According to r2SCAN+rVV10, YGeI [P-3m1] has a ρ_calc of 5.43 g cm⁻³, an energy above the lowest-energy combination of other phases of 85 meV atom⁻¹, an atomization energy per atom of 4.41 eV atom⁻¹ and a total DOS at the Fermi energy of 0.33 per eV per atom.
According to r²SCAN, Zn16S15Cl [I-43m, #217] has a ρ_calc of 4.05 g cm⁻³, an energy above the lowest-energy combination of other phases of 67 meV atom⁻¹, an atomization energy per atom of 3.08 eV atom⁻¹ and a total DOS at the Fermi energy of 0.13 per eV per atom.